DFT results

Calculations on a hydrogen interstitial defect (H_i) in orthorhombic Al4CaS7 in Pmn21, no. 31 with r²SCAN with HSE06 band edges yield a (1+/1-) defect level above the top of the valence band of 2.46 eV and a (1+/1-) defect level below the bottom of the conduction band of 2.06 eV.